DFT results

1. InGaZnO<sub>4</sub> in a low-density amorphous state at 5.24 g/cm³, In atom (neighbours O at 2.06, 2.08, 2.16, 2.16 and 2.23 Å; nearest metal In at 3.21 Å; 4.41 Å from the defect) at an O vacancy (charge +1; the missing O was bonded to 1 In and 2 Zn; nearest metals Zn at 2.0 Å, In at 2.2 Å, Zn at 2.9 Å, Ga at 3.1 Å and Ga at 3.3 Å): HSE06 on r²SCAN geometries (remark: a learned potential made the glass; it may ionize in a larger cell; this form is never the stable one in HSE06) net s spin on the atom (in its PAW sphere) 0.009 electrons, net p spin on the atom (in its PAW sphere) 0.000 electrons, net d spin on the atom (in its PAW sphere) 0.000 electrons
2. amorphous indium gallium zinc oxide with an atomic ratio of In:Ga:Zn = 1:3:6, Ga atom (neighbours O at 1.84, 1.86 and 1.90 Å; nearest metal Zn at 2.68 Å; 3.86 Å from the defect) with the most spin in its sphere at an O vacancy holding one H (charge 0; as H on metal; the missing O was bonded to 1 Ga and 3 Zn; nearest metals Ga at 1.8 Å, Zn at 2.0 Å, Zn at 2.0 Å, Zn at 2.6 Å and In at 3.3 Å): LAK on r²SCAN geometries (remark: a learned potential made the glass; this form is never the stable one in HSE06) net s spin on the atom (in its PAW sphere) 0.117 electrons, net p spin on the atom (in its PAW sphere) 0.113 electrons, net d spin on the atom (in its PAW sphere) 0.007 electrons
3. amorphous indium gallium zinc oxide with an atomic ratio of In:Ga:Zn = 5:1:6, O atom (neighbours Zn at 1.96 Å (which has 4 O), In at 2.10 Å (4 O), In at 2.16 Å (6 O), Ga at 2.19 Å (5 O); 3.34 Å from the defect) at an O vacancy (charge +1; the missing O was bonded to 1 In and 3 Zn; nearest metals Zn at 1.8 Å, In at 2.0 Å, Zn at 2.5 Å, Zn at 2.8 Å and Zn at 3.7 Å): HSE06 on r²SCAN geometries (remark: a learned potential made the glass; it may ionize in a larger cell; this form is never the stable one in HSE06) net s spin on the atom (in its PAW sphere) 0.008 electrons, net p spin on the atom (in its PAW sphere) 0.103 electrons
4. amorphous indium gallium zinc oxide with an atomic ratio of In:Ga:Zn = 3:1:2, Zn atom (neighbours O at 1.96, 1.98, 2.02, 2.07 and 2.45 Å; nearest metal Ga at 2.93 Å; 2.88 Å from the defect) at interstitial H (charge 0; as H on metal; nearest metals Zn at 1.7 Å, In at 1.9 Å, In at 2.8 Å, Zn at 2.9 Å and Zn at 3.0 Å): HSE06 on r²SCAN geometries (remark: a learned potential made the glass; the structure isn't a minimum in HSE06; this form is never the stable one in HSE06) net s spin on the atom (in its PAW sphere) -0.003 electrons, net p spin on the atom (in its PAW sphere) -0.002 electrons, net d spin on the atom (in its PAW sphere) 0.002 electrons
5. amorphous indium gallium zinc oxide with an atomic ratio of In:Ga:Zn = 10:1:1, In atom (neighbours O at 2.12, 2.13, 2.15, 2.19 and 2.37 Å; nearest metal In at 3.38 Å; 2.23 Å from the defect) at an O vacancy (charge +1; the missing O was bonded to 3 In; nearest metals In at 1.7 Å, In at 2.2 Å, In at 2.3 Å, In at 3.2 Å and In at 3.6 Å): LAK on r²SCAN geometries (remark: a learned potential made the glass; this form is never the stable one in HSE06) net s spin on the atom (in its PAW sphere) 0.005 electrons, net p spin on the atom (in its PAW sphere) 0.009 electrons, net d spin on the atom (in its PAW sphere) 0.008 electrons
6. amorphous indium gallium zinc oxide with an atomic ratio of In:Ga:Zn = 1:1:2, O atom (neighbours Zn at 1.94 Å (which has 5 O), Zn at 1.99 Å (4 O), Ga at 2.11 Å (6 O), In at 2.15 Å (5 O); 2.35 Å from the defect) with the most spin in its sphere at interstitial H (charge 0; as H on metal; nearest metals Zn at 1.7 Å, Zn at 1.7 Å, Ga at 2.7 Å, Zn at 3.1 Å and In at 3.2 Å): HSE06 on r²SCAN geometries (remark: a learned potential made the glass; the structure isn't a minimum in HSE06; this form is never the stable one in HSE06) net s spin on the atom (in its PAW sphere) 0.007 electrons, net p spin on the atom (in its PAW sphere) 0.186 electrons
7. amorphous InZnO_x (In/Zn = 2/1), In atom (neighbours O at 2.11, 2.12, 2.16, 2.19, 2.19 and 2.32 Å; nearest metal Zn at 2.97 Å; 3.42 Å from the defect) at interstitial H (charge 0; as H on metal; nearest metals Zn at 1.7 Å, In at 2.1 Å, Zn at 3.0 Å, Zn at 3.3 Å and In at 3.4 Å): LAK on r²SCAN geometries (remark: a learned potential made the glass; the structure isn't a minimum in HSE06; this form is never the stable one in HSE06) net s spin on the atom (in its PAW sphere) -0.002 electrons, net p spin on the atom (in its PAW sphere) -0.002 electrons, net d spin on the atom (in its PAW sphere) 0.000 electrons
8. amorphous indium gallium zinc oxide with an atomic ratio of In:Ga:Zn = 1:3:2, In atom (neighbours O at 2.05, 2.07, 2.14, 2.15 and 2.40 Å; nearest metal In at 3.35 Å; 4.3 Å from the defect) at an O vacancy (charge +1; the missing O was bonded to 2 Ga and 1 Zn; nearest metals Ga at 1.7 Å, Ga at 1.8 Å, Zn at 2.0 Å, Ga at 2.7 Å and Zn at 3.4 Å): r²SCAN (remark: a learned potential made the glass; this form is never the stable one in HSE06) net s spin on the atom (in its PAW sphere) 0.002 electrons, net p spin on the atom (in its PAW sphere) 0.001 electrons, net d spin on the atom (in its PAW sphere) 0.000 electrons
9. amorphous GaZnO_x (Ga/Zn = 1/5), Zn atom (neighbours O at 1.96, 1.99, 2.00 and 2.02 Å; nearest metal Ga at 2.94 Å; 4.1 Å from the defect) at interstitial H (charge 0; as H on metal; nearest metals Zn at 1.7 Å, Zn at 1.7 Å, Zn at 2.4 Å, Ga at 3.0 Å and Ga at 3.3 Å): HSE06 on r²SCAN geometries (remark: a learned potential made the glass; this form is never the stable one in HSE06) net s spin on the atom (in its PAW sphere) -0.002 electrons, net p spin on the atom (in its PAW sphere) 0.001 electrons, net d spin on the atom (in its PAW sphere) 0.004 electrons
10. amorphous indium gallium zinc oxide with an atomic ratio of In:Ga:Zn = 1:1:4, Zn atom (neighbours O at 1.94, 1.96, 1.96 and 2.03 Å; nearest metal Zn at 2.64 Å; 3.41 Å from the defect) at an O vacancy (charge +1; the missing O was bonded to 1 Ga and 2 Zn; nearest metals Ga at 1.7 Å, Zn at 1.9 Å, Zn at 2.8 Å, Ga at 3.3 Å and Zn at 3.4 Å): LAK on r²SCAN geometries (remark: a learned potential made the glass; this form is never the stable one in HSE06) net s spin on the atom (in its PAW sphere) -0.002 electrons, net p spin on the atom (in its PAW sphere) -0.002 electrons, net d spin on the atom (in its PAW sphere) 0.000 electrons
11. amorphous indium gallium zinc oxide with an atomic ratio of In:Ga:Zn = 2:1:1, Zn atom (neighbours O at 1.93, 1.95, 2.01 and 2.17 Å; nearest metal In at 2.97 Å; 2.18 Å from the defect) at an O vacancy (charge +1; the missing O was bonded to 3 In and 1 Zn; nearest metals In at 2.1 Å, Zn at 2.2 Å, In at 2.3 Å, In at 2.5 Å and Ga at 3.3 Å): r²SCAN (remark: a learned potential made the glass; it may ionize in a larger cell; this form is never the stable one in HSE06) net s spin on the atom (in its PAW sphere) 0.008 electrons, net p spin on the atom (in its PAW sphere) 0.004 electrons, net d spin on the atom (in its PAW sphere) 0.003 electrons
12. amorphous In-Ga oxide (In:Ga = 1:1), In atom (neighbours O at 2.08, 2.13, 2.13, 2.17 and 2.26 Å; nearest metal Ga at 3.02 Å; 2.52 Å from the defect) at an O vacancy (charge +1; the missing O was bonded to 3 In and 1 Ga; nearest metals In at 2.1 Å, In at 2.2 Å, In at 2.5 Å, Ga at 3.2 Å and Ga at 3.2 Å): r²SCAN (remark: a learned potential made the glass; this form is never the stable one in HSE06) net s spin on the atom (in its PAW sphere) 0.010 electrons, net p spin on the atom (in its PAW sphere) 0.004 electrons, net d spin on the atom (in its PAW sphere) 0.004 electrons
13. amorphous In-Ga-Zn oxide (In:Ga:Zn = 4:2:3), In atom (neighbours O at 2.07, 2.08, 2.11 and 2.21 Å; nearest metal In at 2.99 Å; 2.19 Å from the defect) at an O vacancy holding one H (charge 0; as H on metal; the missing O was bonded to 2 In and 1 Zn; nearest metals In at 1.8 Å, Zn at 2.0 Å, In at 2.2 Å, In at 3.5 Å and Ga at 3.5 Å): r²SCAN (remark: a learned potential made the glass; it may ionize in a larger cell; this form is never the stable one in HSE06) net s spin on the atom (in its PAW sphere) 0.042 electrons, net p spin on the atom (in its PAW sphere) 0.034 electrons, net d spin on the atom (in its PAW sphere) 0.007 electrons
14. amorphous InGaO_x (In/Ga = 2/1), Ga atom (neighbours O at 1.82, 1.86 and 1.88 Å; nearest metal In at 3.25 Å; 2.13 Å from the defect) with the most spin in its sphere at an O vacancy (charge +1; the missing O was bonded to 1 In and 2 Ga; nearest metals Ga at 2.1 Å, Ga at 2.5 Å, In at 2.6 Å, In at 3.3 Å and Ga at 3.3 Å): HSE06 on r²SCAN geometries (remark: a learned potential made the glass; it may ionize in a larger cell; this form is never the stable one in HSE06) net s spin on the atom (in its PAW sphere) 0.121 electrons, net p spin on the atom (in its PAW sphere) 0.099 electrons, net d spin on the atom (in its PAW sphere) 0.003 electrons
15. amorphous Ga2O3, O atom (neighbours Ga at 1.85 Å (which has 3 O), Ga at 1.91 Å (5 O), Ga at 1.95 Å (5 O); 2.91 Å from the defect) at an O vacancy (charge +1; the missing O was bonded to 3 Ga; nearest metals Ga at 1.7 Å, Ga at 2.0 Å, Ga at 2.3 Å, Ga at 3.1 Å and Ga at 3.6 Å): LAK on r²SCAN geometries (remark: a learned potential made the glass; this form is never the stable one in HSE06) net s spin on the atom (in its PAW sphere) 0.006 electrons, net p spin on the atom (in its PAW sphere) 0.060 electrons
16. amorphous GaZnO_x (Ga/Zn = 1/2), O atom (neighbours Zn at 1.90 Å (which has 3 O), Zn at 1.97 Å (4 O), Ga at 2.07 Å (4 O), Zn at 2.11 Å (4 O); 2.58 Å from the defect) at an O vacancy (charge +1; the missing O was bonded to 1 Ga and 3 Zn; nearest metals Ga at 2.0 Å, Zn at 2.1 Å, Zn at 2.3 Å, Zn at 2.4 Å and Zn at 3.5 Å): LAK on r²SCAN geometries (remark: a learned potential made the glass; this form is never the stable one in HSE06) net s spin on the atom (in its PAW sphere) 0.010 electrons, net p spin on the atom (in its PAW sphere) 0.048 electrons
17. amorphous In-Zn oxide (In:Zn = 1:2), O atom (neighbours Zn at 1.95 Å (which has 4 O), Zn at 2.00 Å (4 O), In at 2.20 Å (4 O), In at 2.23 Å (6 O); 3.61 Å from the defect) at an O vacancy (charge +1; the missing O was bonded to 2 In and 2 Zn; nearest metals In at 1.8 Å, Zn at 2.0 Å, In at 2.6 Å, Zn at 3.0 Å and Zn at 3.0 Å): HSE06 on r²SCAN geometries (remark: a learned potential made the glass; this form is never the stable one in HSE06) net s spin on the atom (in its PAW sphere) 0.005 electrons, net p spin on the atom (in its PAW sphere) 0.069 electrons
18. amorphous GaZnO_x (Ga/Zn = 5/1), O atom (neighbours Ga at 1.84 Å (which has 4 O), Ga at 1.85 Å (4 O), Ga at 1.93 Å (3 O); 3.67 Å from the defect) at an O vacancy (charge +1; the missing O was bonded to 3 Ga; nearest metals Ga at 1.8 Å, Ga at 2.1 Å, Ga at 2.6 Å, Ga at 3.1 Å and Ga at 3.1 Å): HSE06 on r²SCAN geometries (remark: a learned potential made the glass; this form is never the stable one in HSE06) net s spin on the atom (in its PAW sphere) 0.007 electrons, net p spin on the atom (in its PAW sphere) 0.037 electrons
19. amorphous InZnO_x (In/Zn = 1/3), In atom (neighbours O at 2.05, 2.09, 2.13, 2.31 and 2.45 Å; nearest metal Zn at 2.96 Å; 5.03 Å from the defect) at an O vacancy (charge +1; the missing O was bonded to 2 In and 2 Zn; nearest metals In at 1.8 Å, Zn at 2.3 Å, In at 2.6 Å, Zn at 3.2 Å and Zn at 3.3 Å): HSE06 on r²SCAN geometries (remark: a learned potential made the glass; it may ionize in a larger cell; this form is never the stable one in HSE06) net s spin on the atom (in its PAW sphere) 0.002 electrons, net p spin on the atom (in its PAW sphere) 0.001 electrons, net d spin on the atom (in its PAW sphere) 0.001 electrons
20. amorphous InGaO_x (In/Ga = 1/2), Ga atom (neighbours O at 1.81, 1.83 and 1.84 Å; nearest metal In at 2.81 Å; 2.96 Å from the defect) at an O vacancy holding one H (charge 0; as H on metal; the missing O was bonded to 3 In and 1 Ga; nearest metals Ga at 1.8 Å, In at 2.2 Å, In at 2.4 Å, In at 2.8 Å and Ga at 3.0 Å): HSE06 on r²SCAN geometries (remark: a learned potential made the glass; this form is never the stable one in HSE06) net s spin on the atom (in its PAW sphere) 0.050 electrons, net p spin on the atom (in its PAW sphere) 0.081 electrons, net d spin on the atom (in its PAW sphere) 0.021 electrons
21. amorphous In-Ga-Zn oxide (In:Ga:Zn = 1:4:1), O atom (neighbours Ga at 1.87 Å (which has 3 O), Zn at 2.14 Å (5 O), In at 2.21 Å (5 O), In at 2.32 Å (5 O); 2.86 Å from the defect) at an O vacancy (charge +1; the missing O was bonded to 2 Ga and 1 Zn; nearest metals Ga at 1.8 Å, Ga at 1.9 Å, Zn at 2.2 Å, Zn at 3.6 Å and Zn at 3.7 Å): HSE06 on r²SCAN geometries (remark: a learned potential made the glass; this form is never the stable one in HSE06) net s spin on the atom (in its PAW sphere) 0.004 electrons, net p spin on the atom (in its PAW sphere) 0.052 electrons
22. amorphous indium gallium zinc oxide with an atomic ratio of In:Ga:Zn = 2:1:3, O atom (neighbours Ga at 1.80 Å (which has 3 O), Zn at 1.97 Å (4 O), In at 2.12 Å (6 O); 2.76 Å from the defect) at an O vacancy holding one H (charge 0; as H on metal; the missing O was bonded to 2 In, 1 Ga and 1 Zn; nearest metals Zn at 2.1 Å, In at 2.2 Å, In at 2.2 Å, Ga at 2.2 Å and Zn at 3.4 Å): LAK on r²SCAN geometries (remark: a learned potential made the glass; this form is never the stable one in HSE06) net s spin on the atom (in its PAW sphere) 0.002 electrons, net p spin on the atom (in its PAW sphere) 0.047 electrons
23. amorphous In-Zn oxide (In:Zn = 5:1), In atom (neighbours O at 2.06, 2.09, 2.13, 2.16 and 2.35 Å; nearest metal In at 3.24 Å; 2.16 Å from the defect) at an O vacancy (charge +1; the missing O was bonded to 3 In; nearest metals In at 1.8 Å, In at 2.0 Å, In at 2.2 Å, In at 3.6 Å and In at 3.6 Å): LAK on r²SCAN geometries (remark: a learned potential made the glass; this form is never the stable one in HSE06) net s spin on the atom (in its PAW sphere) -0.003 electrons, net p spin on the atom (in its PAW sphere) 0.006 electrons, net d spin on the atom (in its PAW sphere) 0.010 electrons
24. amorphous indium gallium zinc oxide with an atomic ratio of In:Ga:Zn = 3:2:1, O atom (neighbours Ga at 1.83 Å (which has 3 O), Ga at 2.10 Å (6 O), In at 2.17 Å (4 O), In at 2.36 Å (6 O); 3.2 Å from the defect) at an O vacancy (charge +1; the missing O was bonded to 1 In, 2 Ga and 1 Zn; nearest metals In at 2.0 Å, Ga at 2.0 Å, Zn at 2.5 Å, Ga at 2.5 Å and Ga at 3.5 Å): HSE06 on r²SCAN geometries (remark: a learned potential made the glass; this form is never the stable one in HSE06) net s spin on the atom (in its PAW sphere) 0.004 electrons, net p spin on the atom (in its PAW sphere) 0.060 electrons